compound  space group  system  method  remark  result
(010)-oriented Zr2NiCu surface  P21/m  slab thickness = 6.2 Å  r2SCAN+rVV10  -  surface energy 2.20 J/m²
In2Ga4Te5Se  Cm  sheet, 2 layers  HSE06+D3(BJ)  doubtful  ionization potential 5.35 eV
Rh2Pt3  I4/mmm  (110) surface, 7.7 Å film  PET-MAD-S 1.6 (machine-learned potential)  -  surface energy 2.25 J/m²
Sn2Si3GeSe12  P1  -  PET-MAD-S 1.6+D3(BJ) (machine-learned potential)  -  transverse speed of sound in a polycrystal 1.851 km/s; elastic Debye temperature 203.5 K
Pt6Ga8Ge  R-3  -  PBEsol  -  bulk modulus 152 GPa
ScNbSi  P4/nmm  V_Nb[0], supercell size: 24 atoms, reference: pure elements  PBEsol  -  formation energy 2.28 eV
TaNb3Mo  P-1  -  PBEsol  -  lowest optical phonon at the zone centre (negative if imaginary) 113.1 cm⁻¹
Y2IrPd3Ga4  P-4m2  V_Pd[0] (4-fold site), simulation box of 30 atoms  HSE06  -  density of states within about 0.4 eV of the Fermi level 0.447 states/eV per atom
Ga3Al3NAs5  Pm  V_As[0] (site 4 of 5), supercell size: 24 atoms, reference: pure elements  r²SCAN  -  formation energy 3.18 eV
Zn2In3  -  (100)-oriented film, ~11 Å thick  EV93  -  work function 3.59 eV
(010)-oriented RuAl2 surface  Fddd  slab thickness = 10.0 Å  HSE06  doubtful: it includes the strain energy of another functional's geometry  surface energy 2.72 J/m²
Fe4CoAl2  R-3m  Fe_Al[0], simulation box of 28 atoms  HSE06  -  density of states within about 0.4 eV of the Fermi level 0.347 states/eV per atom; spin polarisation near the Fermi level -29.71 %; net spin moment of the cell 51.2 μB; largest spin moment on one atom 3.060 μB
Ba5Nb4O15  P-3m1  Ga substituting for Nb (3-fold site), 1 in 4  PBEsol+SOC  -  net spin moment of the cell 2.001 μB; largest spin moment on one atom 0.527 μB; largest orbital moment on one atom, in size 0.005 μB
(100)-oriented Cs2MoOF5 surface  I4mm  slab thickness = 12.9 Å  r²SCAN  -  net magnetic moment 0.11 μB per atom
YbPdTl  P31m  -  r²SCAN  doubtful  density of states within about 0.4 eV of the Fermi level 3.746 states/eV per atom
Ti2Ni2CuAl5  P4/mbm  -  HSE06  -  computed band gap 0.00 eV
CsRb3Pd2Se4  Cm  -  SevenNet-l3i5+D3(BJ) (machine-learned potential)  -  volume 29.8 Å³ per atom
SrAsP2  P-1  -  HSE06  -  computed band gap 1.10 eV
TaW6Al  P4/mmm  Si_Al, site fraction 1/4  PBEsol  -  substitution energy -0.13 eV
Hf2Sn2S7Se  Pm  Bi substituting for Sn (next to 4 S and 2 Se), 1 in 4  rVV10  doubtful  net spin moment of the cell 0.184 μB; largest spin moment on one atom 0.044 μB
Ba2Fe2OS2F2  I4/mmm  V_S[0], supercell size: 36 atoms, reference: pure elements  r2SCAN+rVV10  doubtful: it includes the strain energy of another functional's geometry  formation energy 3.49 eV
(001)-oriented Y2CoAl4Ge2 surface  I4/mmm  slab thickness = 9.7 Å  vdW-DF-C09  -  density of states within about 0.2 eV of the Fermi level 0.636 states/eV per atom
TaS2 (tantalum(IV) sulfide)  R-3m  Bi_S (site 1 of 2), site fraction 1/16  HSE06+D3(BJ)  -  density of states within about 0.4 eV of the Fermi level 0.382 states/eV per atom
ScZrS3  P-6c2  -  PBEsol  -  elastic Debye temperature 383.9 K
NaGeF2Br  P21/m  -  DD-r2SCANH  -  computed band gap 5.96 eV
(11-20)-oriented PtBi2Se surface  R-3m  slab thickness = 5.9 Å  r²SCAN  -  mean distance to the nearest neighbour 2.785 Å; distance between the film's outermost nuclei 4.404 Å; shortest distance between two atoms 2.714 Å
Sr2AgGeSi2  Fmmm  Al_Si, site fraction 1/8  vdW-DF3-opt1  doubtful: it includes the strain energy of another functional's geometry  substitution energy 0.39 eV
RuCd6  Fm-3m  -  HSE06  -  formation energy 0.04 eV per atom
MgHf4N5  I4/m  -  vdW-DF  -  density of states within about 0.4 eV of the Fermi level 0.203 states/eV per atom
GaAl6P3As4  C2/m  Zn substituting for Al (next to 5 As and 1 P), 1 in 18  HSE06  -  density of states within about 0.4 eV of the Fermi level 0.309 states/eV per atom
CaGe4O9  C2  -  MACE-MPA-0 (machine-learned potential)  -  formation energy -2.05 eV per atom
Sc2Al3Ge2  -  (100) film, about 10 Å thick (on the ordered crystal's own axes)  HSE06  -  work function 3.99 eV